{"formula": "GaLiO6Si2", "sg": "Pma2", "case": "temperature: 1200", "xc": "PET-MAD corrected by r2SCAN, by classical dynamics at 300 K", "linear thermal expansion at 300 K in dynamics under a potential corrected by DFT [10⁻⁶/K]": 5.1}
{"formula": "AlBa2O6Sb", "sg": "Fm-3m", "xc": "DFT (r2SCAN)", "density [g/cm³]": 6.81, "energy above competing phases [meV/atom]": 6, "cohesive energy [eV/atom]": 5.43}
{"formula": "F3La3O3Sb", "sg": "R-3m", "xc": "r2SCAN+D4", "volume [Å³/atom]": 17.7}
{"formula": "B2 CdGd", "xc": "DFT (r2SCAN)", "net magnetic moment [μB/atom]": 3.93}
{"formula": "NiNbS2", "sg": "P63mc", "xc": "DFT (PBEsol)", "volume [Å³/atom]": 15.2}
{"formula": "HfLiO4Sc", "sg": "I-4m2", "xc": "hybrid DFT (HSE06)", "volume [Å³/atom]": 12.0}
{"formula": "C4SiTa5", "sg": "P-6m2", "case": "spin-paired calculation", "xc": "DFT (PBE)", "volume [Å³/atom]": 12.2}
{"formula": "MnFeGaO4", "sg": "Cm", "xc": "r2SCAN+U", "formation energy [eV/atom]": -1.94}